Calculated properties

HSE06-D3(BJ)//r²SCAN+rVV10 gives the reaction AlMe2(OiPr) → AlMe(OiPr)* + Me* (dissociative adsorption) on anatase TiO2(101), bare (calculated in a cell of 1.16 square nanometers) (remark: not checked against measurements) an E_ads before reaction (negative = bound) of -2.72 eV, a reaction energy ΔE (separated reactants → product) of -2.97 eV and a reaction energy referenced to the separated reactants, for the most favourable site found of -3.19 eV.